DFT results

Calculations on a Ge dangling bond (backed by two Ge and one O) with P in place of the Ge near the interface of Al2O3 on Ge(001) (0.8 Å into the Ge from interface 1, the upper (001) face of Ge against Al2O3) with HISS (remark: one site in one model; not checked against measurements) yield a passivation reaction energy (negative if exothermic) exchanging atoms with black P and Ge (Fermi level at mid-gap of Ge) of -0.50 eV.